Calculated properties

| Formula | System | Functional | Remark | Bader charge of the molecule [e] | Longest bond length in the molecule [Å] | Largest displacement of an atom of the glass [Å] | Strain energy of the glass [eV] |
|---|---|---|---|---|---|---|---|
| silicon-rich hydrogenated amorphous silicon nitride (SiN:H) with 13% H (modelled as Si52N56H16) | one NH3 molecule, at one cell's bottleneck, centred 1.72 Å from the nearest atom of the undisturbed glass, closest contact N to Si 1.77 Å, at the transition state | r²SCAN+rVV10 | the glass is a bond-switching model; bonds of the glass change; for the intact gas, which may also react with the glass; the gas reacts beyond the saddle; a lower path may be missing | -0.12 | 1.024 | 0.40 | 2.25 |